First-principles data

wurtzite AlN (P6<sub>3</sub>mc), Li<sub>Al</sub>–Zn<sub>Al</sub>, charge 0, spin 3/2, about Cs symmetry, nucleus: Al with 4 N at 1.87 to 1.89 Å, 1.89 Å from the atom with the most spin, mean of 2 alike, the higher in isotropic coupling's size of 2 such; hybrid DFT (HSE06); ²⁷Al quadrupolar coupling constant: 3.61 MHz; η<sub>EFG</sub>: 0.51; net unpaired spin inside the atomic Voronoi polyhedron: -0.002 electrons; l = 0 projected spin population in the atom's PAW sphere: -0.003 electrons; p-orbital spin population in the atom's PAW sphere: -0.005 electrons; d contribution to the site's PAW-sphere spin magnetisation: 0.004 electrons
α-Al<sub>2</sub>O<sub>3</sub> (R-3c), C<sub>Al</sub>–C<sub>Al</sub>, charge +3, spin 1/2, about C1 symmetry, nucleus: Al with 6 O at 1.81 to 2.19 Å, 1.9 Å from the atom with the most spin; hybrid DFT (HSE06); ²⁷Al quadrupolar coupling constant: -5.43 MHz; η<sub>EFG</sub>: 0.80; net unpaired spin inside the atomic Voronoi polyhedron: -0.004 electrons; l = 0 projected spin population in the atom's PAW sphere: -0.002 electrons; p-orbital spin population in the atom's PAW sphere: -0.004 electrons